{"compound": "Hf3PN6", "space_group": "#36", "system": "conduction-band electrons", "method": "HSE06 + SOC", "Seebeck coefficient at 900 K and a carrier concentration of 1e+18 cm⁻³ [uV/K]": 10, "Seebeck coefficient at 900 K and a carrier concentration of 1e+19 cm⁻³ [uV/K]": 10, "Seebeck coefficient at 900 K and a carrier concentration of 1e+20 cm⁻³ [uV/K]": 11, "Seebeck coefficient at 900 K and a carrier concentration of 1e+21 cm⁻³ [uV/K]": 26}
{"compound": "VS", "space_group": "#194", "method": "r²SCAN", "compressive thermal stress along a per unit temperature rise in a fixed cell at room temperature [MPa/K]": 2.7, "thermal pressure coefficient along the b axis at room temperature [MPa/K]": 2.7, "thermal pressure coefficient along the c axis at room temperature [MPa/K]": 3.3}
{"compound": "wurtzite CdS", "space_group": "#186", "system": "temp. 300 K", "method": "r2SCAN+rVV10", "lattice thermal conductivity (k_L) [W/(m K)]": 11, "κ_L (isotopically pure) [W/(m K)]": 11, "lattice thermal conductivity including grain-boundary scattering (100 nm grains) [W/(m K)]": 5.5, "phononic thermal diffusivity [mm²/s]": 6.9, "C_V/V [MJ/(m³ K)]": 1.53, "heat-capacity-weighted mean anharmonic linewidth relative to frequency (%)": 0.90, "expt.": "thermal conductivity 16 W/(m K) (wurtzite, 298 K)"}
{"compound": "SnNa8Si6O18", "space_group": "#166", "system": "p-type carriers", "method": "r2SCAN + SOC", "remark": "The holes are so heavy that they may hop rather than move in bands, which the calculation assumes", "Seebeck coefficient at 900 K and a carrier concentration of 1e+18 cm⁻³ [uV/K]": 887, "Seebeck coefficient at 900 K and a carrier concentration of 1e+19 cm⁻³ [uV/K]": 689, "Seebeck coefficient at 900 K and a carrier concentration of 1e+20 cm⁻³ [uV/K]": 490, "Seebeck coefficient at 900 K and a carrier concentration of 1e+21 cm⁻³ [uV/K]": 291}